1. Cu3AsTe4 [P-43m, no. 215], under 0.5 GPa: mBEEF density of states within about 0.2 eV of the Fermi level 0.410 states/eV per atom